{"formula": "ordered MoS0.5Te1.5", "sg": "Pmn2_1, #31", "case": "two-dimensional structure, 2 layers", "xc": "mTASK", "remark": "doubtful", "m_h* (harmonic average over directions) [mₑ]": 1.173}
{"formula": "Mg2PdAu4Zn", "sg": "P4/mmm, #123", "xc": "AM05", "density of electronic states g(E) within roughly 0.4 eV on either side of the Fermi level [states/eV per atom]": 0.297}
{"formula": "InGa2N2As", "sg": "Imm2, #44", "case": "neutral Va_Ga (next to 2 N), 30-atom cell", "xc": "PBEsol", "density of electronic states g(E) within roughly 0.4 eV on either side of the Fermi level [states/eV per atom]": 0.091}
{"formula": "ScHf5N5", "sg": "P-1, #2", "case": "As_N (site 1 of 3), 1 in 15", "xc": "r2SCAN", "unit-cell edge length a [Å]": 4.583, "length of lattice vector b [Å]": 5.632, "c lattice constant [Å]": 6.425, "average distance from the dopant site to its 6 nearest neighbors [Å]": 2.475, "change in cell volume per atom [%]": 4.153}
{"formula": "Sr7Pd2Ag2", "sg": "Imm2, #44", "case": "neutral Va_Ag (8-fold site), 33-atom cell, from the pure elements", "xc": "PBEsol", "formation enthalpy [eV]": 0.60}
{"formula": "AlB2P2As", "sg": "I-4m2, #119", "xc": "MVS", "remark": "doubtful", "effective mass of electrons [mₑ]": 0.34}
{"formula": "Ag2CdSiS4", "sg": "Pmn2_1, #31", "case": "Co_Cd, 1 in 4", "xc": "r2SCAN+rVV10", "net spin magnetization integrated over the cell [μ_B]": 3, "maximum local spin moment [μ_B]": 2.456}
{"formula": "YZrPSe", "sg": "R3m, #160", "case": "neutral Se_i, 28-atom cell, from the pure elements", "xc": "PET-OMat-S (machine-learned potential)", "formation enthalpy [eV]": 2.49}
{"formula": "(010)-oriented Zn3Se2Te surface", "sg": "Cc, #9", "case": "6.1 Å film", "xc": "LDA", "EA [eV]": 3.83}
{"formula": "Ta2Mo4RuIr", "sg": "Pmmm, #47", "xc": "PET-OMat-S (machine-learned potential)", "Debye temperature (elastic) [K]": 360.7}
{"formula": "FeGe2", "sg": "I4/mcm", "case": "Na substituting for Ge, 1 in 16", "xc": "PET-OMat-S (machine-learned potential)", "substitution energy E_sub [eV]": 0.90}
{"formula": "ZnSnCSe", "sg": "I212121", "case": "As substituting for Se, 25% As", "xc": "WC", "density of electronic states g(E) within roughly 0.4 eV on either side of the Fermi level [states/eV per atom]": 0.246}